formula	space group	system	method	calculated bandgap [eV]
CdPbSSe	R3m	-	HSE06@PBE	1.18
BiSbSeTe$_2$	R3m	nanosheet, thickness of 2 layers	revPBE+D3(BJ)	0.48
CdGeAs2	-	(110) film, about 8 Å thick (on the ordered crystal's own axes)	DFT-PBEsol	0.56
AgBiClP	R3m	nanosheet, thickness of 3 layers	PBEsol+D3	0.00
Al2PSb	R3m	(11-20) surface, 4.1 Å film	PBE0@PBE	3.24
AgCl$_5$Li$_4$	I4/mmm	(100)-oriented surface, 3.7 Å thick film	DFT-PBE	3.31
ordered ZnSe$_{0.5}$S$_{0.5}$	Pmn2$_1$	-	revPBE+D3	2.04
ordered In$_{0.25}$Ga$_{0.75}$Se	Cm	-	HSE06@PBE	1.41